Compound, Space group, Functional, Result
Hf4C2BiS, #187, r2SCAN, average volume of hafnium atoms by Bader partitioning 13.1 Å³; average volume of carbon atoms by Bader partitioning 14.6 Å³; average volume of bismuth atoms by Bader partitioning 29.2 Å³; average volume of sulfur atoms by Bader partitioning 20.9 Å³
Ti3V2Ga3, #193, r2SCAN, average volume of titanium atoms by Bader partitioning 12.8 Å³; average volume of vanadium atoms by Bader partitioning 12.1 Å³; average volume of gallium atoms by Bader partitioning 20.4 Å³
SrCa2LaTe4, P2/m, r²SCAN+rVV10, average volume of strontium atoms by Bader partitioning 20.0 Å³; average volume of calcium atoms by Bader partitioning 14.9 Å³; average volume of lanthanum atoms by Bader partitioning 24.9 Å³; average volume of tellurium atoms by Bader partitioning 48.1 Å³
Rb2NaCo(CN)6, P21/c, r2SCAN, average volume of rubidium atoms by Bader partitioning 28.9 Å³; average volume of sodium atoms by Bader partitioning 8.8 Å³; average volume of cobalt atoms by Bader partitioning 7.7 Å³; average volume of carbon atoms by Bader partitioning 10.6 Å³; average volume of nitrogen atoms by Bader partitioning 23.8 Å³
Y6RhS5, #12, r2SCAN, average volume of yttrium atoms by Bader partitioning 15.3 Å³; average volume of rhodium atoms by Bader partitioning 32.2 Å³; average volume of sulfur atoms by Bader partitioning 27.4 Å³
pyr-iron trifluoride, -, r²SCAN+U, average volume of iron atoms by Bader partitioning 7.2 Å³; average volume of fluorine atoms by Bader partitioning 14.8 Å³
thallium hafnium chloride, #225, r²SCAN+rVV10, average volume of thallium atoms by Bader partitioning 30.4 Å³; average volume of hafnium atoms by Bader partitioning 11.2 Å³; average volume of chlorine atoms by Bader partitioning 28.4 Å³
WPd2Pt3, #10, r2SCAN, average volume of tungsten atoms by Bader partitioning 13.0 Å³; average volume of palladium atoms by Bader partitioning 14.2 Å³; average volume of platinum atoms by Bader partitioning 16.5 Å³
SrCeCuSeS2, #63, r2SCAN, average volume of strontium atoms by Bader partitioning 19.7 Å³; average volume of cerium atoms by Bader partitioning 20.2 Å³; average volume of copper atoms by Bader partitioning 14.2 Å³; average volume of selenium atoms by Bader partitioning 32.2 Å³; average volume of sulfur atoms by Bader partitioning 31.3 Å³
Hf6C, P-31m, r2SCAN, average volume of hafnium atoms by Bader partitioning 21.2 Å³; average volume of carbon atoms by Bader partitioning 13.9 Å³
BaAgCoF6, #1, r²SCAN+U, average volume of silver atoms by Bader partitioning 18.8 Å³; average volume of barium atoms by Bader partitioning 21.8 Å³; average volume of cobalt atoms by Bader partitioning 7.2 Å³; average volume of fluorine atoms by Bader partitioning 12.7 Å³
TlGdP4O12, #15, r2SCAN, average volume of thallium atoms by Bader partitioning 30.2 Å³; average volume of gadolinium atoms by Bader partitioning 14.0 Å³; average volume of phosphorus atoms by Bader partitioning 2.9 Å³; average volume of oxygen atoms by Bader partitioning 15.7 Å³
Ca6Ag5Si, #65, r2SCAN, average volume of calcium atoms by Bader partitioning 14.8 Å³; average volume of silver atoms by Bader partitioning 33.7 Å³; average volume of silicon atoms by Bader partitioning 37.8 Å³
Zr5Pb3Ge, #193, r2SCAN, average volume of zirconium atoms by Bader partitioning 17.2 Å³; average volume of lead atoms by Bader partitioning 30.5 Å³; average volume of germanium atoms by Bader partitioning 22.4 Å³
Ti2MnCoPt2Al2, #115, r2SCAN, average volume of titanium atoms by Bader partitioning 9.1 Å³; average volume of manganese atoms by Bader partitioning 14.5 Å³; average volume of cobalt atoms by Bader partitioning 14.7 Å³; average volume of platinum atoms by Bader partitioning 25.5 Å³; average volume of aluminum atoms by Bader partitioning 6.0 Å³
YNi5Ga7, #44, r2SCAN, average volume of yttrium atoms by Bader partitioning 14.4 Å³; average volume of nickel atoms by Bader partitioning 13.0 Å³; average volume of gallium atoms by Bader partitioning 14.3 Å³
NbFe4Pt, #216, r2SCAN, average volume of niobium atoms by Bader partitioning 13.5 Å³; average volume of iron atoms by Bader partitioning 11.4 Å³; average volume of platinum atoms by Bader partitioning 19.7 Å³
BiCoPa2O8, #82, r²SCAN+U, average volume of bismuth atoms by Bader partitioning 16.3 Å³; average volume of cobalt atoms by Bader partitioning 9.0 Å³; average volume of protactinium atoms by Bader partitioning 15.0 Å³; average volume of oxygen atoms by Bader partitioning 12.7 Å³
Sb3SeI4Cl3, #156, r²SCAN+rVV10, average volume of antimony atoms by Bader partitioning 21.7 Å³; average volume of selenium atoms by Bader partitioning 35.8 Å³; average volume of iodine atoms by Bader partitioning 45.9 Å³; average volume of chlorine atoms by Bader partitioning 34.1 Å³
RbPt4O8, #166, r2SCAN, average volume of rubidium atoms by Bader partitioning 27.1 Å³; average volume of platinum atoms by Bader partitioning 14.4 Å³; average volume of oxygen atoms by Bader partitioning 13.1 Å³
CrTi4Se8, #12, r2SCAN, average volume of chromium atoms by Bader partitioning 11.4 Å³; average volume of titanium atoms by Bader partitioning 9.8 Å³; average volume of selenium atoms by Bader partitioning 27.9 Å³
Ta3V2W, Cmmm, r2SCAN, average volume of tantalum atoms by Bader partitioning 17.6 Å³; average volume of vanadium atoms by Bader partitioning 12.7 Å³; average volume of tungsten atoms by Bader partitioning 20.0 Å³
MnPd2Te3, C2/m, r2SCAN, average volume of manganese atoms by Bader partitioning 13.0 Å³; average volume of palladium atoms by Bader partitioning 20.4 Å³; average volume of tellurium atoms by Bader partitioning 30.7 Å³
La2MgZn, #123, r2SCAN, average volume of lanthanum atoms by Bader partitioning 28.9 Å³; average volume of magnesium atoms by Bader partitioning 29.2 Å³; average volume of zinc atoms by Bader partitioning 28.3 Å³
C6H10Cl2Cu2N2O2, #15, r²SCAN+rVV10, average volume of nitrogen atoms by Bader partitioning 10.3 Å³; average volume of hydrogen atoms by Bader partitioning 6.0 Å³; average volume of copper atoms by Bader partitioning 13.8 Å³; average volume of carbon atoms by Bader partitioning 9.6 Å³; average volume of oxygen atoms by Bader partitioning 19.7 Å³; average volume of chlorine atoms by Bader partitioning 31.2 Å³
CaAu, #62, r2SCAN, average volume of calcium atoms by Bader partitioning 14.7 Å³; average volume of gold atoms by Bader partitioning 35.5 Å³
La2AlTe, #63, r²SCAN+rVV10, average volume of lanthanum atoms by Bader partitioning 26.5 Å³; average volume of aluminum atoms by Bader partitioning 33.1 Å³; average volume of tellurium atoms by Bader partitioning 42.2 Å³
Sr2CaMoO6, #225, r2SCAN, average volume of strontium atoms by Bader partitioning 17.8 Å³; average volume of calcium atoms by Bader partitioning 10.2 Å³; average volume of molybdenum atoms by Bader partitioning 8.1 Å³; average volume of oxygen atoms by Bader partitioning 14.4 Å³
KCoTc2O8, P-3, r²SCAN+U, average volume of potassium atoms by Bader partitioning 19.5 Å³; average volume of cobalt atoms by Bader partitioning 8.8 Å³; average volume of technetium atoms by Bader partitioning 11.8 Å³; average volume of oxygen atoms by Bader partitioning 16.8 Å³
NH4TlCl3, #1, r²SCAN+rVV10, average volume of thallium atoms by Bader partitioning 25.1 Å³; average volume of nitrogen atoms by Bader partitioning 15.6 Å³; average volume of hydrogen atoms by Bader partitioning 3.0 Å³; average volume of chlorine atoms by Bader partitioning 32.1 Å³
Ca3Sn2Si4O14, #15, r2SCAN, average volume of calcium atoms by Bader partitioning 12.7 Å³; average volume of tin atoms by Bader partitioning 14.9 Å³; average volume of silicon atoms by Bader partitioning 2.8 Å³; average volume of oxygen atoms by Bader partitioning 15.7 Å³
PaPuP2, R-3m, r2SCAN, average volume of protactinium atoms by Bader partitioning 20.8 Å³; average volume of plutonium atoms by Bader partitioning 20.7 Å³; average volume of phosphorus atoms by Bader partitioning 24.6 Å³